DFT results

[HISS] Si dangling bond back-bonded to three O atoms near the SiO2/Si(001) interface, 3.1 Å into the amorphous SiO2 from interface 1, total charge 0, reaction: Si• + HF → Si-F + H (remark: one path at one site in one model; the products have a lower arrangement; not checked against measurements): energy of the final state relative to the neutral dangling bond alone and HF in the gas = -1.20 eV